DFT results

At the optB88-vdW//rev-vdW-DF2 level, CH2CO(ads) on Rh(100) (remark: the same calculation in rev-vdW-DF2 missed its lab check on binding energies) shows a G_ads (harmonic), 10 Pa, 200 °C of -0.81 eV, a G_ads (harmonic), 10 Pa, 300 °C of -0.53 eV and a G_ads (harmonic), 10 Pa, 400 °C of -0.25 eV.
At the r2SCAN level, Al on In's site next to Mo on In's site in bixbyite In2O3 (space group Ia-3) (charge +3, C1 symmetry, atom: the defect's Al, with 5 O as neighbours) (remark: the structure may be metastable in r2SCAN; further local modes may be missing) shows an on-site force constant along the stiffest axis (all other atoms fixed) of 15.9 eV/Å², a middle eigenvalue of the on-site force-constant matrix with all other atoms held fixed of 14.5 eV/Å² and a lowest eigenvalue of the single-atom Hessian (all other atoms frozen) of 11.1 eV/Å².
At the LAK on r²SCAN geometries level, an In atom (bonded to 5 O; 3.98 Å from the defect) at interstitial H (charge -1; as H on metal; nearest metals In at 1.8 Å, In at 2.2 Å, Ga at 3.0 Å, Zn at 3.6 Å and In at 3.7 Å) in a-InGaZnO (In:Ga:Zn = 3:2:1) (remark: such values missed their lab check, which had only other elements; a learned potential made the glass; usually not the lowest form at this charge; includes a lasting rearrangement of the glass) shows a C_Q (e²qQ/h) of ¹¹⁵In of 161 MHz.
According to LDA, a SrTiO3–SrHfO3 perovskite superlattice with (001) orientation (3/1 SL, zero-stress cell, space group 7 (Pc), pseudocubic frame, a ≤ b) (remark: the same calculation in r2SCAN+rVV10 missed its lab check; functionals disagree on how polar it is; the cell is polar, so this may be a frozen ferroelectric's response; omits the quantum motion that keeps real SrTiO3 non-polar) has a soft-mode frequency along the a axis of 51 cm⁻¹, a b-axis soft-mode frequency of 51 cm⁻¹, a wavenumber of the soft transverse optical phonon polarised along c of 146 cm⁻¹, a soft-mode fraction of the ionic dielectric constant along a of 0.17, a soft-mode fraction of the ionic dielectric constant along b of 0.17 and a Δε_soft/ε_ion along c of 0.34.
According to r²SCAN on r²SCAN+rVV10 geometries, one triplet O2 molecule in amorphous As2Se3 (at one cell's bottleneck, centred 1.79 Å from the nearest atom of the undisturbed glass, closest contact O to Se 2.81 Å) (remark: not checked against measurements; a learned potential made the glass; the search can miss sites where the gas takes an electron or reacts; a lower path may be missing; the top is approximate, as no saddle converged) has a permeation activation energy EP (maximum along the most favorable pathway through the glass, measured from the free gas) of 0.95 eV and an overall diffusion barrier along the optimal minimum-energy path (MEP) through the glass, referenced to the lowest-energy site of 0.87 eV.
At the LAK on r²SCAN geometries level, an O atom (bonded to 3 Ga; 2.71 Å from the defect) at an O vacancy with one H 4.0 Å away (charge +1; as H on metal; the missing O was bonded to 3 Ga; the metals nearest to the vacant site are Ga at 1.7 Å, Ga at 2.1 Å, Ga at 2.4 Å, Ga at 3.0 Å and Ga at 3.4 Å) in amorphous Ga-Zn oxide (Ga:Zn = 5:1) (remark: such values missed their lab check; a learned potential made the glass; includes a lasting rearrangement of the glass) shows an electric quadrupole coupling constant C_Q of the O-17 nucleus of 5.15 MHz.
At the HSE06 on r²SCAN+rVV10 geometries level, polar orthorhombic ZrO2 (space group Pca2_1) with 12.5% of the cations replaced by La and 6.25% by Mo (no applied stress, one quasirandom Zr26La4Mo2O64 supercell, single-domain homogeneous reversal, Pbcm-mediated, O crossing from one side of the cation planes to the other) shows a calculated band gap (at the transition state) of 2.69 eV.
According to LAK on r²SCAN geometries, a Zn atom (bonded to 4 O; 3.15 Å from the defect) at an O vacancy holding one H (charge +1; as H on metal; the missing O was bonded to 5 Zn; nearest metals Zn at 2.1 Å, Zn at 2.1 Å, Zn at 2.4 Å, Zn at 2.4 Å and Zn at 2.8 Å) in non-crystalline Ga-Zn oxide of metal composition Ga:Zn = 1:5 (remark: such values missed their lab check; a learned potential made the glass) has a C_Q(⁶⁷Zn) of 18.5 MHz.
At the r²SCAN ΔSCF on r²SCAN+rVV10 geometries level, a Sb atom (in C2H6NSb; bonded to N, and to 2 O of the surface) of the adsorbed product of the step O-H* + O-Sb(NMe2)2* → (O)2Sb(NMe2)* + HNMe2 (earlier: Sb(NMe2)3 binds at O-H and loses NMe2 as HNMe2) on a-SiO2 with OH coverage of 4.1 nm⁻² (areal coverage of 0.69 per square nanometer) (remark: not checked against measurements; one small patch, and a learned potential made the glass; the surface is metastable, as it has a lower form; the product may have lower forms; less sure, as electrons probably drifted into a level that the hole pulls down) shows a core-level Sb 3d5/2 binding-energy shift (relative to Sb bonded to 3 N in gaseous Sb(NMe2)3) of 1.27 eV and a final-state (screening) part of the Sb 3d5/2 shift (relative to Sb bonded to 3 N in gaseous Sb(NMe2)3) of -0.28 eV.
According to r²SCAN on HSE06 geometries, the (N(O) + Hf(Ge)) complex in alpha-quartz GeO2 (charge +1, spin 1, about C1 symmetry, nucleus: O with 2 Ge at 1.73 to 1.74 Å, 2.7 Å from the atom with the most spin) has an eQV_zz/h at the ¹⁷O nucleus of -7.29 MHz and a spin density integrated over the atom's Voronoi cell of 0.029 electrons.
At the RPBE on r²SCAN+rVV10 geometries level, a shorted capacitor of polar (Pca21) Hf0.5Zr0.5O2 (001) between Ti-ended TiN(111) electrodes (8 cation planes thick, ordered alloy, rock-salt TiN strained to fit the film, single domain, polarization counted from cubic fluorite, with Ga in place of all the outermost cations and 1/2 O removed for each outermost cation at its top interface, at the bottom electrode) (remark: the same calculation in r2SCAN+rVV10 missed its lab check; an interface reacted; includes any change in the interface's bonding) shows a change in the interfacial barrier EC − EF on ferroelectric switching (P away from minus toward the electrode) of 0.58 eV.
According to r2SCAN, an Y(Al) center in InAl3As4 (space group No. 215) (alloy with ordered site occupancies) has a Q_Bader(Y), q = 0 of 1.82 e.
At the r2SCAN level, one impact of a neutral 25 eV C atom on bare Si(100), with buckled dimers (p(2×2)) (incident along the normal, on a line that passes 1.79 Å from Si at the top and 0.84 Å from Si 1.4 Å below the top, slab at 0 K, at the moment of the greatest force on the projectile) (remark: not checked against measurements; one trajectory, not a mean) shows a potential energy referenced to the undisturbed surface and a distant projectile of 7.58 eV.
At the DD-PBE0 on HSE06 geometries level, the (Y(Hf) + N(O)) complex in zircon-type HfSiO4 (charge 0, spin 1, about Cs symmetry, nucleus: N with 1 Si at 1.77 Å, 1 Hf at 2.23 Å and 1 Y at 2.68 Å, part of the defect and with the most spin) shows an isotropic hyperfine parameter A_iso of ¹⁴N of 19.8 MHz, an axial part b of the ¹⁴N hyperfine interaction (A∥ = a_iso + 2b) of -21.1 MHz, a ¹⁴N nuclear quadrupole coupling constant of -5.40 MHz and a spin density integrated over the atom's Voronoi cell of 1.699 electrons.
According to harmonic transition-state theory on optB88-vdW//rev-vdW-DF2, CH3CH(CH2)CH3 transfer from adsorbed Al(CH3CH(CH2)CH3) to the Al-terminated NiAl(100) surface leaving an adsorbed Al atom (remark: the same calculation in rev-vdW-DF2 missed its lab check on barriers; the barrier may be too low, as DFT didn't follow the whole path) has a lg(k_fwd/s⁻¹) at 200 °C of 4.9, a lg(k_fwd/s⁻¹) at 300 °C of 6.2, a lg(k_fwd/s⁻¹) at 400 °C of 7.1 and a log10 of the reverse rate constant in s⁻¹ at 300 °C, per site at unit coverages of 3.7.
According to r²SCAN+rVV10, the band of the O-H stretch of OH bonded to two Al (3 modes per cell) at the reacting site after the step O-H* + HfI4 → O-HfI3* + HI on hydroxylated α-Al2O3(0001), with 15.3 bridging OH per nm² (1.4 nm² cell) (remark: such values missed their lab check in r2SCAN+rVV10; the product may have lower forms) has a harmonic wavenumber of the lowest mode in the band of 3769 cm⁻¹ and a highest harmonic frequency in the band of 3799 cm⁻¹.
According to PBEsol on HSE06 geometries, the (Ge(Ga) + Be(Ga)) complex in monoclinic Ga2O3 (q = +1, S = 1/2, 4-fold and 4-fold coordinated Ga sites with mean O–Ga distances of 1.84 and 1.84 Å, approximate C1 symmetry) has a total beryllium spin population of -0.01 electrons, a total gallium spin population of -0.01 electrons, a total germanium spin population of 0.00 electrons and a total oxygen spin population of 1.02 electrons.
At the PBEsol on HSE06 geometries level, In on Hf's site in HfO2 (space group Pca21) (charge 0, spin 1/2, about C1 symmetry, nucleus: Hf with 7 O at 2.05 to 2.20 Å, 2.14 Å from the atom with the most spin) (remark: a lower, rearranged state exists; the electron may be partly the host's own; the isotropic part lacks core polarization) shows an isotropic component of the ¹⁷⁷Hf hyperfine tensor of -8.13 MHz and a ¹⁷⁷Hf dipolar HFC A_dip (A∥ = A_iso + 2A_dip) of -0.14 MHz.
According to PW6B95-D3(BJ)//ωB97X-D3(BJ), the gas-phase formation of W(CH3)5Br and CH4 from W(CH3)6 and HBr by protonolysis (remark: the same calculation in ωB97M-V missed its lab check on activation energies) has a ΔH‡ (298 K, singlet path, vs. separated reactants) of 24.6 kJ/mol.
At the r²SCAN+rVV10 level, a shorted capacitor of wurtzite Al0.86B0.14N (0001) between Ti(0001) electrodes (8 cation planes thick, ordered alloy with zigzag chains of the rarer cation, hcp Ti strained to fit the film, single domain, at the interface that the polarization points away from) (remark: not checked against measurements; an electrode reconstructed; an interface reacted) shows a distance along the interface normal from the film's last cations to the 1st electrode layer of 2.14 Å, an intralayer buckling of the electrode's 1st layer of 0.12 Å, a σ_Bader (electrode half next to the interface) of 10.67 e/nm², a Bader atomic charge averaged over the film's outermost N atoms of -2.25 e and a furthest extent of the film's nitrogen beyond its last cation layer towards the electrode of 3.33 Å.
At the r²SCAN+rVV10 level, an isolated slab with 6 metal-atom layers built from bulk ferroelectric Pca21 HfO2 in the (010) orientation (c-axis polarization, clean 2×1 cell, 2 substitutional Al on Hf and 1 O vacancy per 53 Å² cell, dopants at mid-thickness) (remark: not checked against measurements; the doped film is only metastable) shows a solution energy relative to corundum and monoclinic HfO2 of 0.705 eV per Al.
According to r2SCAN, a Zn atom (bonded to 4 O; 3.93 Å from the defect) at an O vacancy holding one H (charge +1; as H on metal; the missing O was bonded to 1 Ga and 2 Zn; nearest metals Ga at 1.7 Å, Zn at 1.9 Å, Zn at 3.3 Å, Zn at 3.3 Å and Ga at 3.3 Å) in non-crystalline Ga-Zn oxide of metal composition Ga:Zn = 1:2 (remark: such values missed their lab check; a learned potential made the glass) has a C_Q(⁶⁷Zn) of 19.7 MHz and an EFG tensor asymmetry of 0.13.
At the optB88-vdW//rev-vdW-DF2 level, the gas–solid reaction 3 HfI4(g) + 4 (CH3)2NNH2(g) → Hf3N4(s) + 4 CH3NCH2(g) + 12 HI(g) (remark: this method missed its lab check, putting depositions too far uphill) shows an electronic energy change of the reaction, ΔE of 5.22 eV, a free energy of reaction, ΔGr, at 200 °C and a partial pressure of 1 bar for each gas of -2.38 eV, a free energy of reaction, ΔGr, at 300 °C and a partial pressure of 1 bar for each gas of -3.56 eV and a free energy of reaction, ΔGr, at 400 °C and a partial pressure of 1 bar for each gas of -4.75 eV.
At the HSE06 level, an O vacancy with added 2 H near the interface of SiO2 on Si(001) (model 3) (5.6 Å into the amorphous SiO2 from interface 1) (remark: one site in one model; the passivant doesn't stay bonded at the defect; its depth differs with its charge) shows a net spin magnetic moment in charge state +2 of 0.00 μB.
According to ωB97M-V//ωB97X-D3(BJ), gaseous Pd(OH)(Me-amd) (name: (N,N'-dimethylacetamidinato)(hydroxo)palladium) has a proportion of N 2p character in the extra electron's orbital in the optimised anion structure of 55 %, a proportion of Pd 4d character in the extra electron's orbital in the optimised anion structure of 32 %, a proportion of H 1s character in the extra electron's orbital in the optimised anion structure of 6 % and a root-mean-square radius of the excess electron's orbital at the optimized anion geometry of 2.0 Å.
At the LDA level, planar-constrained hexagonal h-GaN with 4.17% of the cations replaced by Ca and 4.17% by Sn (cell and ions relaxed to zero stress, single Ga44Ca2Sn2N48 SQS cell) (remark: not checked against measurements) shows a relative energy with respect to the wurtzite phase of 435.0 meV per formula unit.
According to rev-vdW-DF2 on r²SCAN+rVV10 geometries, the reaction Si-C + CH3OH → Si-OCH3 + H-C of one molecule with one Si-C bond in organosilicate glass (SiCOH) with 25% of its bridges as Si-CH2-Si (Si32C16O48H32 model) (for one representative 1.85 Å Si–C bond, attacked Si coordinated by 2 O and 2 C, leaving C by 2 H and 2 Si, at 109°, 109° and 110° to the breaking bond) (remark: the same calculation in r2SCAN+rVV10 missed its lab check on reaction energies; the glass is a bond-switching model) has a reaction energy relative to the gas-phase molecule and the pristine glass (negative = exothermic) of 0.21 eV.
According to PBEsol on HSE06 geometries, the (S(N) + Ga(Al)) complex in AlN (charge 0, spin 1/2, about Cs symmetry, nucleus: Al with 4 N at 1.86 to 1.91 Å, 3.31 Å from the atom with the most spin) (remark: the isotropic part lacks core polarization) has a ²⁷Al Fermi contact coupling A_iso of 45.5 MHz and a b(²⁷Al) = (A∥ − A_iso)/2 of 1.34 MHz.
According to r²SCAN ΔSCF on r²SCAN+rVV10 geometries, an O atom (in C5HF6O2; bonded to C, and to Y of the surface; one of 2 alike) of reacted hexafluoroacetylacetone (enol) (split into C5HF6O2 (on Y) and H (on O)) on fluorinated bixbyite Y2O3(111), with 3.1 bridging F per nm² (coverage 0.52 per nm²) (remark: not checked against measurements; other products may be lower; less sure, as electrons probably drifted into a level that the hole pulls down) has an O 1s chemical shift relative to O bonded to C in gas-phase Hhfac of -1.89 eV and a screening contribution to the O 1s CLS vs. O bonded to C in gas-phase hfacH of -1.25 eV.
According to PBE0-D3(BJ)/SMD//B3LYP-D4, H3O⁺-mediated Al–O bond hydrolysis in Al(OH)F(H2O)–OAl(OH)2(H2O) (Al2O3 cluster model) in aqueous solution (hydrolysis in 1 M etchant with 3 extra explicit solvent waters) (remark: this method missed its lab check; includes the metal's uptake of water; the metal may hold too few waters; forms with a further bridge, which can be much lower, were left out) has a free energy of the product complex with respect to the isolated reactants at 25 °C of -33.0 kJ/mol.
According to r²SCAN+rVV10//rev-vdW-DF2, the reaction Ni(EtCp)2* + H* → Ni(EtCp)* + EtCpH* on Ni(111) (EtCpH: 1-ethylcyclopentadiene) (remark: the same calculation in rev-vdW-DF2 missed its lab check; the path may rise further; only an estimate, as no saddle converged) has an energy barrier measured from the isolated adsorbed reactants of 0.27 eV.
At the B2GP-PLYP-D3(BJ)//ωB97X-D3(BJ) level, the gas-phase dissociative electron attachment e⁻ + IrCp(vtms) → IrCp⁻ + SiMe3(vinyl) (vtms: vinyltrimethylsilane) (remark: not checked against measurements) shows a thermodynamic threshold energy at 0 K of 2.61 eV.